- HNMe2 adsorbed on fluorinated wurtzite ZnO(0001), with 5.6 bridging F per nm², molecular adsorption, coverage 0.92 nm⁻²: r2SCAN+rVV10 (remark: the slab has an unscreened polarization field; a bond of the surface opens) Q_Bader(adsorbate), net 0.15 e, E_vac(after adsorption) − E_vac(before adsorption) -0.38 eV
- CH₃C(CH₂)NCHCH on the Ni/Si-terminated NiSi(010) surface (b < a < c setting): rev-vdW-DF2 adsorbate net charge from Bader charge analysis -1.54 e, ΔΦ (after minus before adsorption) at one adsorbate per 1.16 nm² -1.13 eV, upper end of the adsorbate's harmonic vibrational spectrum 3052 1/cm
- SiH3Cl adsorbed on Si-terminated tetragonal WSi2(112) precovered with 14.5 Si per nm², 1.24 nm² cell: rev-vdW-DF2 (remark: the surface itself rearranges; the layer rearranges into a lower form than its reference; an adsorbed state may be short-lived; the search may have missed a lower arrangement of the layer) adsorbate net charge from Bader charge analysis -0.04 e, work function shift upon adsorption -0.03 eV, upper end of the adsorbate's harmonic vibrational spectrum 2193 1/cm
- TaCl₅ on fluorinated β-Ga₂O₃(010) (2.9 terminal F and 8.7 bridging F per nm²), molecular adsorption, coverage 0.73 nm⁻²: r2SCAN+rVV10 (remark: the surface is metastable, as it has a lower form) Q_Bader(adsorbate), net 0.18 e, E_vac(after adsorption) − E_vac(before adsorption) -0.78 eV
- c-CCCHCH₂CHCCHCH/Pt(111): rev-vdW-DF2 adsorbate net charge from Bader charge analysis -0.11 e, ΔΦ (after minus before adsorption) at one adsorbate per 1.29 nm² -1.22 eV, upper end of the adsorbate's harmonic vibrational spectrum 3079 1/cm
- SiHI2 adsorbed on Si-terminated Mo3Si(110) precovered with 14.8 N per nm², 1.35 nm² cell: rev-vdW-DF2 (remark: the surface itself rearranges; the layer rearranges into a lower form than its reference; the layer has a lower arrangement that the search missed; may include a further rebuilding of the surface) adsorbate net charge from Bader charge analysis -0.06 e, work function shift upon adsorption -0.06 eV, upper end of the adsorbate's harmonic vibrational spectrum 2116 1/cm
- COOH* on Mo(321) with C5H5 preadsorbed at 2.4 nm⁻², surface cell area 1.67 nm²: rev-vdW-DF2 (remark: the layer has a lower arrangement that the search missed) adsorbate net charge from Bader charge analysis -0.92 e, work function shift upon adsorption 0.14 eV, upper end of the adsorbate's harmonic vibrational spectrum 3520 1/cm
- adsorbed SiHCl₂ on the Co/Si-terminated (100) surface of CoSi at a cyclopentadienyl precoverage of 1.9 nm⁻², surface cell area 1.56 nm²: rev-vdW-DF2 adsorbate net charge from Bader charge analysis -0.18 e, work function shift upon adsorption 0.21 eV, upper end of the adsorbate's harmonic vibrational spectrum 1646 1/cm
- CH3 adsorbed on Si-terminated NbSi2(10-12) precovered with 16.3 F per nm², 1.53 nm² cell: rev-vdW-DF2 (remark: the surface itself rearranges; the layer rearranges into a higher form than its reference, and a lower one may exist; the layer has a lower arrangement that the search missed; may include a further rebuilding of the surface) adsorbate net charge from Bader charge analysis -0.51 e, work function shift upon adsorption 0.02 eV, upper end of the adsorbate's harmonic vibrational spectrum 3062 1/cm
- Ru(EtCp)2 adsorbed on bare GaN(10-10), molecular adsorption, coverage 0.55 nm⁻²: r2SCAN+rVV10 (remark: partly dissociated, with a bond stretched by over 18%) Q_Bader(adsorbate), net 0.24 e, E_vac(after adsorption) − E_vac(before adsorption) -0.77 eV
- Ti(OiPr)4 adsorbed on bare TiN(111), ending in Ti, molecular adsorption, coverage 0.68 nm⁻²: r2SCAN+rVV10 (remark: may include a change of the slab's magnetic state; the slab's magnetism is unchecked; the slab's magnetism is probably much exaggerated; at best metastable, as a reacted form is lower in r2SCAN+rVV10) Q_Bader(adsorbate), net -1.87 e, Δφ upon adsorption -1.79 eV, adsorbate magnetic moment, Hirshfeld spin analysis, magnitude 0.10 μB
- CHCF₂ adsorbed on the Rh (100) facet: rev-vdW-DF2 adsorbate net charge from Bader charge analysis -0.48 e, ΔΦ (after minus before adsorption) at one adsorbate per 1.16 nm² 0.17 eV, upper end of the adsorbate's harmonic vibrational spectrum 2928 1/cm